## RbNaCo2Cl8 (space group P1)
r2SCAN+U+rVV10 shifted to the HSE06 gap results
refractive index n (λ → ∞): 1.85
ε_∞: 3.41
optical constant n at 589 nm: 1.99
long-wavelength birefringence: 0.007
Δn(589 nm): 0.023
direct optical absorption onset E_onset at 1 μm⁻¹: 2.54 eV